Simulation summary

PBEsol gives Pd5Zn4Al (#123) a formation energy of -0.6 eV/atom.
optPBE-vdW predicts that In2AlNAs2 (I-4m2) (remark: doubtful: it includes the strain energy of another functional's geometry) has a formation energy of -0.1 eV/atom.
r2SCAN gives Pd2Ge (#139) a formation energy of -0.4 eV/atom.
PBEsol predicts that Pb4Cd3Te2SSe4 (Cm) has a formation energy of -0.4 eV/atom.
r2SCAN predicts that Ba2Bi2O2Te3 (#12) has a formation energy of -1.6 eV/atom.
LDA gives CaPtCuGa2 (#119) (remark: doubtful: it includes the strain energy of another functional's geometry) a formation energy of -0.6 eV/atom.
SOGGA gives ordered In0.6Ga0.4As0.4Sb0.6 (#160) (remark: doubtful: it includes the strain energy of another functional's geometry) a formation energy of -0.1 eV/atom.
r2SCAN gives Ta2Ni5 (Ibam) a formation energy of -0.2 eV/atom.
PET-MAD-S 1.6 (machine-learned potential) predicts that CsInBiH (#156) has a formation energy of -0.4 eV/atom.
HSE06 predicts that Zr2AuAg (#139) (remark: doubtful: it includes the strain energy of another functional's geometry) has a formation energy of -0.2 eV/atom.
r²SCAN+D3(BJ)-ATM+SOC predicts that a two-dimensional (2D) nanosheet of BiSb5Se6Te3 (#8) (1L nanosheet) (remark: doubtful: it includes the strain energy of another functional's geometry) has a formation energy of -0.1 eV/atom.
r2SCAN predicts that Ba6IrPtAu2 (#146) has a formation energy of -0.6 eV/atom.
PBEsol+D3 predicts that BeCdSn2P4 (#82) has a formation energy of -0.2 eV/atom.
HSE06 gives Mg3SSe2 (#9) a formation energy of -1.5 eV/atom.
PET-OMat-S (machine-learned potential) gives Ta2Mo4RuIr (#47) a formation energy of -0.1 eV/atom.
PBEsol gives ordered Hf0.5Zr0.5As0.5P0.5 (#160) a formation energy of -1.3 eV/atom.
vdW-DF3-opt1 predicts that a sheet of Ca2PbI6 (P-31m) (1 layer) (remark: doubtful: it includes the strain energy of another functional's geometry) has a formation energy of -1.6 eV/atom.
PET-OMat-S (machine-learned potential) gives Zr4Co (#72) a formation energy of -0.1 eV/atom.
PBEsol predicts that LaPdGaAl2 (#44) has a formation energy of -0.7 eV/atom.
PET-OMat-S (machine-learned potential) gives Sr2CaPbS4 (#10) a formation energy of -1.7 eV/atom.
PBEsol predicts that Co4SiGe (Pmn21) has a formation energy of -0.4 eV/atom.
mBEEF predicts that a two-dimensional (2D) nanosheet of BiAsSe3 (#160) (1L nanosheet) (remark: doubtful: it includes the strain energy of another functional's geometry) has a formation energy of -0.1 eV/atom.
PET-OMat-S (machine-learned potential) gives Zr6CoRu3Sn6 (#174) a formation energy of -0.5 eV/atom.
r2SCAN gives YLuNi2In4 (#38) a formation energy of -0.5 eV/atom.